DFT results

Compound, Case, Method, Remark, Result
α-cristobalite SiO2(101) with 4.9 single silanols per nm², "reaction O-Mn(iPr-amd)* + H2S → O-Mn(SH)* + HiPr-amd (co-reactant's ligand exchange; following O-H* + Mn(iPr-amd)2 → O-Mn(iPr-amd)* + HiPr-amd; the grafted Mn is bonded to one O and one OH of the surface; iPr-amd = N,N'-diisopropylacetamidinato), 1.63 nm² cell", transition-state theory on HSE06-D3(BJ)//r2SCAN+rVV10, r2SCAN+rVV10 missed its lab check on barriers; a barrierless path may exist; a lower path may exist; the products lie above the transition state, log10 k_ads→TS (k in s⁻¹) at 300 °C 10.6; log10 k_ads→TS (k in s⁻¹) at 400 °C 10.9
"Ge(001)-(2×1):H surface, apart from the reacting sites", "reaction Ga(CH3)2* + H* → GaCH3* + CH4(g) (elimination from an adsorbed fragment; the group's CH3 leaves with the other site's H) at the two atoms of one dimer (Ge-Ga(CH3)2 and Ge-H), 2.56 nm² simulation cell", transition-state theory on RPBE//r2SCAN+rVV10, not checked against measurements, base-10 logarithm of the barrier-crossing rate constant in s⁻¹ at 300 °C -2.8; base-10 logarithm of the barrier-crossing rate constant in s⁻¹ at 400 °C -0.6; base-10 logarithm of the barrier-crossing rate constant in s⁻¹ at 500 °C 1.1
"(100) face of silicon in the 2×1 reconstruction, with each dimer passivated by one NH₂ and one H and NH₂ confined to one side of the row", "etch step (*Si)2(*SiH)Si(NH2) + HF(g) + HF(g) → (*Si)(*SiH)SiF(NH2) + *SiH + HF(g) (HF breaking the Si-Si back bond, with a second HF as the proton's relay), lateral cell size: 1.18 nm²", transition-state theory on rev-vdW-DF2//r2SCAN+rVV10, r2SCAN+rVV10 missed its lab check on barriers; a higher saddle may lie on the way; a lower path may exist; the relay never takes the proton, log10 of the elementary-step rate constant in s⁻¹ from the adsorbed state at T = 25 °C -19.0; log10 of the elementary-step rate constant in s⁻¹ from the adsorbed state at T = 250 °C -4.8; log10 of the elementary-step rate constant in s⁻¹ from the adsorbed state at T = 600 °C 2.9
β-Si3N4(0001) with 6.0 NH2 and 6.0 NH per nm², "reaction N-H* + Al(OiPr)3 → N-Al(OiPr)2* + iPrOH (first ligand exchange), 1.50 nm² cell", transition-state theory on r2SCAN+rVV10, this method missed its lab check on barriers; the products lie above the transition state, "log10 surface reaction rate constant (s⁻¹, from the adsorbed state, 100 °C) -1.1; log10 surface reaction rate constant (s⁻¹, from the adsorbed state, 200 °C) 1.9; log10 surface reaction rate constant (s⁻¹, from the adsorbed state, 300 °C) 3.9; log10 surface reaction rate constant (s⁻¹, from the adsorbed state, 400 °C) 5.3"